* 3C-SiC in F-43m, no. 216, W_C, 1E20 defects/cm3 of charge +4, W shifted off its lattice site (interstitial-like, adjacent vacancy), phonon scattering by carriers not included: HSE06 (partly with r2SCAN force constants) + T-matrix and Boltzmann transport (remark: the same calculation in r2SCAN missed its lab check on dopants that give free carriers; the defect's scattering is probably a little low; may not be converged in the phonon mesh) lattice thermal conductivity κ_L at 200 K 120 W/m-K, lattice thermal conductivity κ_L at 400 K 89.2 W/m-K, lattice thermal conductivity κ_L at 600 K 73.3 W/m-K
* zinc-blende GaAs in F-43m, F on As's site, charge +2, F relaxed off the site, no free-carrier scattering, 1e20 defects/cm³: r2SCAN + T-matrix and Boltzmann transport (remark: this method missed its lab check on dopants that give free carriers; the defect's scattering is probably a little low) lattice thermal conductivity κ_L at 200 K 22.8 W/m-K, lattice thermal conductivity κ_L at 400 K 14.4 W/m-K, lattice thermal conductivity κ_L at 600 K 10.7 W/m-K
* wurtzite GaN in P63mc, Fe on Ga's site, neutral, 5 unpaired electrons, 1e20 defects/cm³, averaged over directions: PBEsol (partly with r2SCAN force constants) + T-matrix and Boltzmann transport (remark: the same calculation in r2SCAN missed its lab check; leaves out scattering by the defect's spin or reorientation) lattice thermal conductivity κ_L at 200 K 321 W/m-K, lattice thermal conductivity κ_L at 400 K 145 W/m-K, lattice thermal conductivity κ_L at 600 K 91.8 W/m-K
* β-Si3N4 in P63/m, Sb on Si's site, charge +1, no free-carrier scattering, 1e20 defects/cm³, averaged over directions: HSE06 (partly with r2SCAN force constants) + T-matrix and Boltzmann transport (remark: the same calculation in r2SCAN missed its lab check on dopants that give free carriers; the defect's scattering is probably a little low; may not be converged in the phonon mesh; this method makes the pure crystal's conductivity far too high) lattice thermal conductivity κ_L at 200 K 96.5 W/m-K, lattice thermal conductivity κ_L at 400 K 58.9 W/m-K, lattice thermal conductivity κ_L at 600 K 43.5 W/m-K